Simulation summary

CCSD(T)//PBE0-D3(BJ) run on gas-phase reaction W(CO)5(SMe2) → W(CO)5 + Me2S finished: reaction enthalpy for bond cleavage at 298 K = 158.5 kJ mol⁻¹
ωB97M-V//ωB97X-D3(BJ) run on ion-pair production in the gas phase (e + GaCl3(NH3) → GaCl2(NH3)⁺ + Cl⁻ + e) (remark: not checked against measurements) finished: thermochemical threshold at 0 K = 7.54 eV
a collision-limit estimate on CCSD(T)//PBE0-D3(BJ) run on gas-phase reaction PtMe2(cod) → PtMe(cod) + Me, cod: 1,5-cyclooctadiene (remark: not checked against measurements) finished: log10 of the upper limit to the high-pressure-limit rate constant (s⁻¹) at 200 °C = -13.9, log10 of the upper limit to the high-pressure-limit rate constant (s⁻¹) at 300 °C = -8.1, log10 of the upper limit to the high-pressure-limit rate constant (s⁻¹) at 400 °C = -4.1
r2SCAN run on bixbyite indium oxide, nitrogen-for-oxygen substitution next to hydrogen at an interstitial site, charge 0, C1 symmetry, atom: the defect's N, with 1 H and 4 In as neighbours finished: ω_E (stiffest axis, all other atoms clamped) = 914 cm⁻¹, ν̃_E (intermediate-stiffness axis, all other atoms fixed) = 570 cm⁻¹, lowest vibrational wavenumber from the single-atom partial Hessian (all other atoms frozen) = 439 cm⁻¹
HSE06 on r2SCAN geometries run on heavily doped InGaZnO4 (R3m) in which 3.1×10²¹ niobium atoms per cm³ replace 25% of the zinc atoms, gallium and zinc occupying different crystal layers, neutral dopant superlattice, r2SCAN cell parameters of the undoped host, SOC excluded (remark: not checked against measurements) finished: E_F relative to the CB edge (undoped host, rigid bands, equal number of added electrons) = 2.006 eV, DOS at the Fermi level in the rigid-band approximation (undoped host, same electron density) = 3.2e+21 per eV per cm³
HSE06 on r2SCAN geometries run on amorphous InGaZnO_x (In/Ga/Zn molar ratio 2/1/1), In atom (bonded to 5 O; 3.36 Å from the defect) at interstitial H (charge +1; as a hydroxyl; nearest metals Ga at 2.3 Å, In at 2.4 Å, Ga at 2.5 Å, Ga at 2.8 Å and In at 3.0 Å) (remark: such values missed their lab check, which had only other elements; a learned potential made the glass) finished: ¹¹⁵In NQCC (C_Q) = 234 MHz
r2SCAN run on InGaZnO4 in a low-density amorphous state at 5.53 g/cm³, O atom (bonded to 2 In, 1 Ga and 1 Zn; to 1 In, 1 Ga and 1 Zn without the defect; 3.32 Å from the defect) at an O vacancy holding one H (charge -1; as H on metal; the missing O was bonded to 2 In and 1 Ga; nearest metals In at 1.4 Å, In at 2.1 Å, Ga at 2.7 Å, Ga at 3.2 Å and Zn at 3.2 Å) (remark: such values missed their lab check; a learned potential made the glass; it may ionize in a larger cell; metals trap two of the electrons, and in HSE06 such forms are almost never as stable as charge +1) finished: ¹⁷O NMR quadrupolar coupling parameter C_Q = 4.91 MHz, electric field gradient asymmetry parameter = 0.38
harmonic transition-state theory on r2SCAN+rVV10//rev-vdW-DF2 run on elementary step CH3CH(CH3)NC(CH2)NCH(CH3)CH3* → CH3CH(CH3)NC(CH2)NC(CH3)CH3* + H* at the Ni/Si-terminated (111) surface of NiSi (remark: the same calculation in rev-vdW-DF2 missed its lab check on barriers; the barrier may be too low, as DFT didn't follow the whole path) finished: lg(k_fwd/s⁻¹) at 200 °C = 0.1, lg(k_fwd/s⁻¹) at 300 °C = 2.3, lg(k_fwd/s⁻¹) at 400 °C = 3.8, log₁₀(k_−1/s⁻¹), reverse step, per site with θ = 1 for each reacting adsorbate, T = 300 °C = 1.3
PBEsol run on α-In2Se3-type monolayer of In2Se3 in its polar form, the polar form is taken with its fourfold metal below and sixfold above, in an applied vertical field D/ε0, positive upward, atoms held fixed (remark: not checked against measurements) finished: computed bandgap at an external field of -2 V/nm = 0.860 eV, computed bandgap at an external field of -1 V/nm = 0.828 eV, computed bandgap at an external field of -0.4 V/nm = 0.809 eV, computed bandgap at an external field of 0 V/nm = 0.796 eV, computed bandgap at an external field of 0.4 V/nm = 0.784 eV, computed bandgap at an external field of 1 V/nm = 0.764 eV
LDA run on antiparallel bilayer PtSe2 sliding from AbC AcB to AbC BaC stacking, ε_xx = ε_yy = -4%, atomic planes listed from the bottom, A/B/C for anions and a/b/c for cations (remark: not checked against measurements; the LDA lacks long-range dispersion) finished: E_b = 14.26 meV Å⁻²
HISS run on SiO2 on Si(001), Si dangling bond (backed by three Si, a model of the Pb1 centre) with added S near the interface, in the silicon, 0.7 Å away from interface 2 (remark: one site in one model; the site was built around H, so may be tight; a lower structure may be missing; the passivant also bonds to other atoms; not checked against measurements) finished: binding energy with respect to atomic S (positive = exothermic binding), q = +1 → +1 = 3.44 eV, binding energy with respect to atomic S (positive = exothermic binding), q = 0 → 0 = 3.13 eV, E_b vs. free S atom (E_F = E_V of Si, positive if bound) = 3.38 eV, BE relative to gas-phase atomic S (E_F = (E_C + E_V)/2 of Si, positive = favorable binding) = 3.13 eV
r2SCAN+rVV10 run on organosilicate glass (SiCOH) with one methyl group to each Si (modelled as Si22C22O33H66), reaction Si-O + HF → Si-F + H-O of one molecule with one Si-O bond, at one 1.64 Å bond picked for a low transition state, with the attacked Si bonded to 2 O and 2 C, and the leaving O to 2 Si at an angle of 137° to the bond, with the molecule beside it, before it reacts (remark: the glass is a bond-switching model) finished: leaving-group distance d(Si–O_lg) at the attacked Si = 1.67 angstrom, internuclear distance r between the attacked silicon and the fluorine of the attacking molecule = 3.44 angstrom, interatomic distance between the reacting molecule's F and the migrating H = 0.97 angstrom, distance between the leaving O and the transferred H = 1.58 angstrom
r2SCAN ΔSCF on r2SCAN+rVV10 geometries run on OH-terminated amorphous HfO2 (6.7 OH nm⁻²), surface Hf atom (bonded to 6 O, and to O of the adsorbate; 3.3 Å below the adsorbate-free surface's top heavy atom; one of 2 alike) beside intact adsorbed hexafluoroacetylacetone (enol), surface coverage 0.84 nm⁻² (remark: its lab check passed, but had no case like this; one small patch, and a learned potential made the glass; at best metastable, as a reacted form is lower; a bond of the surface opens; less sure for a transition metal in a compound) finished: Hf 4f7/2 core-level shift with respect to the substrate line = 0.48 eV, initial-state Hf 4f7/2 chemical shift referenced to the substrate signal = 0.47 eV, ΔBE_final(Hf 4f7/2) vs. substrate peak = 0.01 eV
r2SCAN+rVV10 run on rearranged form of fluorinated β-Ga2O3(010), with terminal F and bridging F, after replacing 2.9 O per nm² by 2 F each, 1.37 nm² surface cell (remark: a rebuilt layer, which a real surface needn't reach; from a provisional projection) finished: initial average ICOHP of the back bonds to fluorine and oxygen left intact by the modification, for surface gallium that binds 1 of the introduced fluorine atoms = -4.77 eV, mean ICOHP of the unbroken Ga–F and Ga–O backbonds after surface modification (surface Ga bound to 1 of the added F atoms) = -4.89 eV
r2SCAN run on amorphous In-Ga-Zn oxide (In:Ga:Zn = 2:1:3), H atom (neighbours In at 1.93 Å (which has 5 O), In at 2.00 Å (5 O); nearest O at 2.54 and 2.59 Å) at an O vacancy holding one H (charge 0; as H on metal; the missing O was bonded to 3 In and 1 Zn; nearest metals In at 2.0 Å, In at 2.1 Å, Zn at 2.4 Å, Zn at 3.2 Å and Zn at 3.2 Å) (remark: not checked against measurements; a learned potential made the glass; it may ionize in a larger cell; this form is never the stable one in HSE06) finished: ¹H isotropic hyperfine coupling constant = 17.2 MHz, principal hyperfine parameter A_ii of ¹H (smallest in magnitude) = 16.5 MHz, middle eigenvalue of the ¹H hyperfine matrix (ordered by magnitude) = 16.6 MHz, ¹H hyperfine interaction along the principal axis of strongest coupling = 18.5 MHz
LAK on r2SCAN geometries run on amorphous InGaZnO_x (In/Ga/Zn molar ratio 4/2/3), O atom (bonded to 3 In and 1 Ga; 2.92 Å from the defect) at interstitial H (charge -1; as H on metal; nearest metals In at 1.9 Å, In at 1.9 Å, Ga at 2.8 Å, Ga at 2.9 Å and In at 3.2 Å) (remark: such values missed their lab check; a learned potential made the glass; usually not the lowest form at this charge; the sign means little, as η is near 1) finished: ¹⁷O NMR quadrupolar coupling parameter C_Q = 1.04 MHz
ωB97X-D3(BJ) run on gaseous ZrCl2(OMe)⁻, singlet, anion of: dichloro(methoxo)zirconium finished: energy of zero-point vibrations = 1.168 eV, lowest harmonic vibrational frequency = 29 cm⁻¹, maximum harmonic vibrational wavenumber = 3051 cm⁻¹
LAK + Landauer transport run on sulfur at a Σ5 coincidence-site-lattice symmetric tilt boundary in fcc Rh, (210) plane and [001] tilt axis, interstitial impurity, 6.19 impurity atoms per nm² (remark: the same calculation in r2SCAN missed its lab check on pure metals' clean boundaries; the solute changed the boundary's structure; may not be converged) finished: solute-induced increase in specific grain boundary resistance = 0.559 fΩ m², resistance-area product = 0.861 fΩ m², average probability of electron reflection = 67.2 %, Landauer conductance per unit cross-sectional area = 0.7801 ×10¹⁵ S/m²
DD-RSH-CAM run on 2H-aluminum nitride, chlorine at an interstitial site finished: shortest Cl–N bond length, q = +1 = 1.66 angstrom, shortest Cl–Al bond length, q = -1 = 2.07 angstrom
r2SCAN on r2SCAN+rVV10 geometries run on bare Ru(0001) surface, C atom (bonded to 3 C and Pt) of intact adsorbed Pt(MeCp)Me3, surface coverage 0.99 nm⁻² (remark: partly dissociated, with a bond stretched by over 18%; at best metastable, as a reacted form is lower) finished: ground-state q_Bader(C) = -0.02 e, Bader atomic charge q(C) in the core-hole final state, hole charge counted = -1.15 e, ΔN_Bader of the adsorbate (core-hole state minus ground state, overestimates charge transfer) = 0.79
RPBE run on Sn substituting for Al at the Σ5 (310)[001] symmetric tilt grain boundary in NiAl with the CsCl structure, A = 0.78 nm² per solute (remark: not checked against measurements) finished: segregation energy at the most stable site, relative to a substitutional site in bulk NiAl (negative = favorable segregation) = -0.80 eV
r2SCAN run on amorphous Ga-Zn-O with Ga:Zn = 2:1, Zn atom (bonded to 4 O at 1.81 to 2.16 Å), defect-free, melt-quenched sample 2 (remark: such values missed their lab check; a learned potential made the glass) finished: ⁶⁷Zn quadrupolar coupling constant C_Q = -42.0 MHz, electric field gradient asymmetry parameter = 0.27
PBEsol ΔSCF on r2SCAN+rVV10 geometries run on H-terminated Si(110) (one H per top-layer Si atom), C atom (in C5H9O2; bonded to 3 H and C; one of 2 alike) of reacted acetylacetone (enol) (turned into C5H9O2 (with H from the slab, on Si)), surface coverage 0.80 nm⁻² (remark: not checked against measurements; other products may be lower) finished: C 1s chemical shift ΔE_b against C with 3 H and one C as neighbours (the heavy one at 1.50 Å) in acetylacetone vapour = -1.40 eV
transition-state theory on HSE06-D3(BJ)//r2SCAN+rVV10 run on clean Si(001)-(2×1) surface, reaction Te (adatom) + Si (top layer) → Te (top layer) + Si (adatom) (an adatom's exchange into the top layer), 2.36 nm² surface cell (remark: not checked against measurements; a structure isn't fully relaxed) finished: decadic logarithm of the kinetic constant for passing over the barrier, k in s⁻¹, at 400 °C = -0.4, decadic logarithm of the kinetic constant for passing over the barrier, k in s⁻¹, at 600 °C = 2.7, decadic logarithm of the kinetic constant for passing over the barrier, k in s⁻¹, at 800 °C = 4.7, decadic logarithm of the kinetic constant for passing over the barrier, k in s⁻¹, at 1000 °C = 6.0
ωB97M-V/SMD//B3LYP-D4 run on cleavage of the Si–O bond by aqueous H2PO4⁻ in the SiF3-OSiH3 cluster model of SiO2, 1 M etchant, 3 more waters treated explicitly, associative channel (remark: this method missed its lab check; in ωB97M-V/SMD it lies below a neighboring minimum, so is no barrier from that side) finished: ΔG_TS4 relative to the sum of the isolated reactants (H transfer, T = 25 °C) = -0.4 kJ mol⁻¹
B2GP-PLYP-D3(BJ)//ωB97X-D3(BJ) run on the gas-phase dissociative electron attachment e⁻ + BMe(OMe)2 → B(OMe)2 + CH3⁻ (remark: not checked against measurements) finished: thermochemical threshold at 0 K = 4.45 eV
HSE06 + transition-state theory with a kT/h prefactor run on •Si≡(Ge,O,Si) dangling bond near the interface of the HfO2/SiO2/Si0.75Ge0.25(001) stack with the Si0.75Ge0.25 strained to Si, 0.6 Å into the Si0.75Ge0.25 from interface 1, the upper (001) face of Si0.75Ge0.25 against SiO2, total charge 0, reaction: Si• + NH3 → Si-NH2 + H (remark: one path at one site in one model; the bonds that change differ from those named; the released atom ends up bonded, not free; the products have a lower arrangement; not checked against measurements) finished: log10 of the ZPE-corrected reverse rate constant in s⁻¹ at 125 °C = 11.0, log10 of the ZPE-corrected reverse rate constant in s⁻¹ at 400 °C = 12.0
r2SCAN + Boltzmann transport with a constant mean free path run on Cu3P (copper(I) phosphide) (P63cm), r²SCAN geometry (remark: not checked against measurements) finished: transverse Lorentz-force magnetoresistance Δρ/ρ (mean over three axes, B × MFP = 100 T nm) = 6.7 %, transverse Lorentz-force magnetoresistance Δρ/ρ (mean over three axes, B × MFP = 1000 T nm) = 140 %, ordinary (orbital) longitudinal magnetoresistance averaged over three axes at a field–mean-free-path product of 100 T nm = 3.7 %, ordinary (orbital) longitudinal magnetoresistance averaged over three axes at a field–mean-free-path product of 1000 T nm = 37 %
HSE06 run on 2H-molybdenum diselenide, chlorine-for-selenium substitution (remark: this method missed its lab check) finished: q_max (stable charge states) = 1 e
ωB97M-V without VV10//ωB97X-D3(BJ) run on gaseous MeSH, name: methanethiol (remark: not checked against measurements) finished: mean static electronic polarisability = 5.50 Å³
PBE0-D3(BJ) run on the gas-phase reaction Be(NMe2)2 → BeH(NMe2) + MeN=CH2 (remark: not checked against measurements) finished: ΔH_rxn at 298 K = 196.6 kJ mol⁻¹, ΔS of reaction at T = 298 K and p = 1 bar = 171 J/(mol K)
r2SCAN run on interstitial H in amorphous In-Ga-Zn oxide (In:Ga:Zn = 1:2:1), charge -1, as a hydroxyl whose O is bonded to Ga at 1.91 Å, Ga at 2.01 Å, Zn at 2.41 Å, with the next O 2.17 Å from H (remark: a learned potential made the glass; this method's wavenumbers just missed their lab check) finished: calculated harmonic O-H stretch frequency = 3555 cm⁻¹, interatomic distance of the O–H bond = 0.976 angstrom, net charge on H by Bader partitioning = 0.61 e